Simulation summary

monoclinic ZnAg₃Ca₂ (No. 8)
functional: revTPSS
cell volume per atom: 21.9 Å³/atom

orthorhombic Pd₂CaPH (No. 63)
functional: r²SCAN+rVV10
formation enthalpy: -0.81 eV per atom

orthorhombic Co₂Fe₂YB (No. 65), (0 0 1) surface, slab: large
functional: r2SCAN
*COOH adsorption energy ΔE from r2SCAN: -2.58 eV
*HCOO adsorption energy ΔE from r2SCAN: -3.29 eV
COOH adsorption energy minus HCOO adsorption energy with the r2SCAN meta-GGA functional: 0.71 eV

monoclinic Th₄PtTe₄ (No. 12)
functional: r2SCAN
E_form of the lowest-energy stoichiometric antisite pair: 1.69 eV

tetragonal Pt₈Mn (No. 139), (1 1 0) surface
functional: r2SCAN
surface energy per unit area: 1.98 J/m²

triclinic Al₂Zn₃Ag₄ (No. 2)
functional: r2SCAN
total magnetic moment per atom: 0.00 Bohr magnetons per atom

tetragonal AlLaCaO₄ (No. 107)
functional: HSEsol
theoretical Eg (direct): 4.88 eV
ρ: 5.45 g/cm^3
E_hull (compound itself excluded from the hull): 31 meV per atom

trirutile cobalt tantalate, (1 1 0) surface
functional: r2SCAN
ionisation energy: 5.95 eV